First-principles data

According to LDA, zirconium ditelluride (ZrTe$_{2}$) [P-3m1] (+3% biaxial strain in (0001), no Poisson relaxation) has a frequency of the lowest Γ-point optical mode (negative values denote imaginary frequencies) of 102.4 cm^-1.

According to PET-OMat-S (machine-learned potential), PdCoB2 [Pmn21] has a frequency of the lowest Γ-point optical mode (negative values denote imaginary frequencies) of 132.4 cm^-1.

At the BLYP level, titanium dioxide (TiO$_{2}$) [P4$_{2}$/nmc] shows a frequency of the lowest Γ-point optical mode (negative values denote imaginary frequencies) of 51.90 cm^-1.

At the LDA level, CdAgSb [F-43m] shows a frequency of the lowest Γ-point optical mode (negative values denote imaginary frequencies) of 96.33 cm^-1.